Simulation summary

Crystal	Symmetry	Method	Result
BaAg2RuBr8	P-1	r²SCAN+rVV10	electron mass within layers 12 m_e; electron density of states mass 8.0 m_e; effective density of conduction states at 300 K 5.7e+20 per cm³; distance to the next conduction band of its spin 0.00 eV; hole mass 2.8 m_e; hole mass within layers 2.9 m_e
VOF3	P21/c	r²SCAN+rVV10	electron mass within layers 39 m_e; electron density of states mass 25 m_e; effective density of conduction states at 300 K 3.1e+21 per cm³; distance to the next conduction band 0.00 eV; hole mass 18 m_e; hole mass within layers 18 m_e
monoclinic RhSBr	C2/m	r²SCAN+rVV10	electron mass within layers 0.36 m_e; electron density of states mass 0.64 m_e; effective density of conduction states at 300 K 1.3e+19 per cm³; distance to the next conduction band 0.70 eV; hole mass 1.6 m_e; hole mass within layers 1.6 m_e
triclinic NiHCl4	P-1	r²SCAN+U+rVV10	electron mass within layers 10 m_e; electron density of states mass 10 m_e; effective density of conduction states at 300 K 8.3e+20 per cm³; distance to the next conduction band of its spin 0.00 eV; hole mass 4.9 m_e; hole mass within layers 4.0 m_e